Q: What does r²SCAN give for Hf4Te3Se5 (Pm)?
A: The ⟨d_NN⟩ (Hf site, 6-fold coordination) is 2.745 Å.

Task: estimate the GGA-PBEsol result for Hf₂S₂SeTe (P2₁/m).
Answer: ⟨d_NN⟩ (Hf site, 6-fold coordination) 2.643 Å

Task: estimate the r²SCAN result for Hf₂InTe₄ (P2/m).
Answer: ⟨d_NN⟩ (Hf site, 6-fold coordination) 2.898 Å

Task: estimate the r²SCAN result for HfGeSi₂O₈ (Pm).
Answer: ⟨d_NN⟩ (Hf site, 6-fold coordination) 2.034 Å

Task: estimate the GGA-PBEsol result for In2HfZrF10 (Cm).
Answer: ⟨d_NN⟩ (Hf site, 6-fold coordination) 2.012 Å

Q: What does r2SCAN+rVV10 give for Hf3PtS6Se2 (C2/m)?
A: The ⟨d_NN⟩ (Hf site, 6-fold coordination) is 2.576 Å.

Q: What does r2SCAN+D3(BJ) give for TaHf2S2Se4 (Cm)?
A: The ⟨d_NN⟩ (Hf site, 6-fold coordination) is 2.617 Å.

Task: estimate the r²SCAN result for LiHf₃O₆ (Cm).
Answer: ⟨d_NN⟩ (Hf site, 6-fold coordination) 2.110 Å